DFT results

Lu2NBi (space group P4/nmm); DFT-PBEsol; electronic DOS in a window of about ±0.4 eV centered on the Fermi energy 0.131 states/eV per atom
MnTa₃ (space group No. 223), tungsten replacing tantalum, 1 out of 24; BEEF-vdW; electronic DOS in a window of about ±0.4 eV centered on the Fermi energy 1.042 states/eV per atom
AgGa₄Ge₃Sr₂ (space group No. 21); optB88-vdW; electronic DOS in a window of about ±0.4 eV centered on the Fermi energy 0.316 states/eV per atom
La₃Pd (space group No. 63), neutral vacancy on the lanthanum sublattice (15-fold site), 24 atoms/cell; DFT-r2SCAN; electronic DOS in a window of about ±0.4 eV centered on the Fermi energy 1.289 states/eV per atom